First-principles data

With r2SCAN+rVV10, we obtain for Be2ZnSe3 (space group Imm2) a net moment of 0.00 μB per atom.

With r2SCAN, we obtain for Zn16RhLa2 (space group R3m) a net moment of 0.00 μB per atom.

With HSE06, we obtain for ordered AlSb0.125As0.875 (space group F-43m) a net moment of 0.00 μB per atom.

Calculations on ThNiGe3 (space group P2/m) with r2SCAN yield a net moment of 0.00 μB per atom.